DFT results

scalar-relativistic r2SCAN gives an isolated neutral Mg–Si atom pair (lowest state found, E_int/V_nn, with V_nn the nuclear repulsion energy) (remark: not checked against measurements) a screening function (0.1 Å apart) of 0.513, a screening function (0.125 Å apart) of 0.450, a screening function (0.15 Å apart) of 0.399, a screening function (0.2 Å apart) of 0.315, a screening function (0.25 Å apart) of 0.248 and a screening function (0.3 Å apart) of 0.198. PBEsol + Boltzmann transport with a constant mean free path predicts that alpha-MoSi2 (I4/mmm) (r2SCAN structure) (remark: not checked against measurements) has a transverse orbital magnetoresistance Δρ/ρ (averaged over three axes, with field times mean free path at 100 T nm) of 0.46 %, a transverse orbital magnetoresistance Δρ/ρ (averaged over three axes, with field times mean free path at 1000 T nm) of 27 %, a longitudinal orbital magnetoresistance Δρ/ρ (averaged over three axes, with field times mean free path at 100 T nm) of 0.011 % and a longitudinal orbital magnetoresistance Δρ/ρ (averaged over three axes, with field times mean free path at 1000 T nm) of 0.44 %. PBEsol predicts that wurtzite-type Al0.75Sc0.25N with gallium substituted on 25% of the cation sites (unstressed, disorder represented by a single Al24Sc12Ga12N48 quasirandom cell) (remark: the same calculation in r2SCAN+rVV10 missed its lab check) has an electromechanical coupling kt² of 12.3 %. r2SCAN-D4//ωB97X-D3(BJ) gives dissociative ionization of gaseous SiF2BrI into SiFBrI + F⁺ + 2 e⁻ by electron impact (remark: not checked against measurements) a thermochemical threshold energy at 0 K of 23.88 eV. PBEsol predicts that Ir2ZnB2 (I4/mmm, No. 139) (after r2SCAN structural relaxation) has a ballistic conductance per area (across the (001) plane) of 0.0982 ×10¹⁵ S/m², a ballistic conductance per area (across the (100) plane) of 0.261 ×10¹⁵ S/m², a ballistic conductance per area (across the (110) plane) of 0.267 ×10¹⁵ S/m², a ballistic conductance per area (across the (101) plane) of 0.254 ×10¹⁵ S/m² and a ballistic conductance per area (across the (111) plane) of 0.265 ×10¹⁵ S/m². r2SCAN+rVV10 gives atomic N adsorbed on dried amorphous SiO2, with strained, exposed Si and 1.4 free OH per nm² (coverage 0.69 per nm²) (remark: one small patch, and a learned potential made the glass; the surface is metastable, as it has a lower form; a bond of the surface opens) a net Bader charge on the adsorbate of -0.64 e, a vacuum level shift on adsorption of 0.07 eV and a magnitude of the adsorbate's Hirshfeld spin moment of 0.71 μB. HSE06-D3(BJ)//r2SCAN+rVV10 predicts that the etch step Cl2(g) → Cl (held as an anion, near the surface but with no covalent bond to it) + Cl (on the site's own Si and its neighbour Si), with the surface's Si-Si (the named bond) parted (the first reaction of Cl2 near the Si-Si dimer bond of (*Ge)2(*SiCl)SiCl; Ge in place of two of the site's Si neighbours) on (2×1)-reconstructed Si(100) carrying one Cl on every dimer atom (surface area of 1.18 nm² per cell) (remark: r2SCAN+rVV10 missed its lab check on barriers; another bond may react more easily) has an activation barrier (from the adsorbed state) of 0.79 eV, a transition-state energy (relative to the separated reactants) of 0.60 eV, a reverse barrier of 0.61 eV and an overall barrier (largest rise from any state to a later one) of 0.79 eV. HSE06 on r2SCAN+rVV10 geometries predicts that polar orthorhombic (Pca21) Hf0.5Zr0.5O2 with Ti on 3.12% of the cation sites (stress-free, one quasi-random Zr16Hf15TiO64 cell, uniform polarization reversal through the tetragonal structure) has a computed band gap (at the transition state) of 5.00 eV.